Simulation summary

Formula & Symmetry & Case & Functional & Remark & Result \\
\hline
tetragonal K2 La1 N4 Re1 & #82 & - & r²SCAN & - & hole effective mass m_h* harmonically averaged over directions 2.535 m_e \\
monoclinic S3 Te1 W2 & #10 & 2D sheet, 2 layers & HSE06+D3 & doubtful & hole effective mass m_h* harmonically averaged over directions 2.072 m_e \\
tetragonal Be2 P4 Si1 Sn1 & #82 & - & GGA-PBEsol & - & hole effective mass m_h* harmonically averaged over directions 0.258 m_e; VRH shear modulus G 58.55 GPa; aggregate Young's modulus Y (VRH) 143.5 GPa; single-crystal elastic constant C11 145.1 GPa; single-crystal elastic constant C12 58.25 GPa \\
orthorhombic Cs2 Ni3 Te4 & #69 & - & TM & doubtful & hole effective mass m_h* harmonically averaged over directions 0.796 m_e \\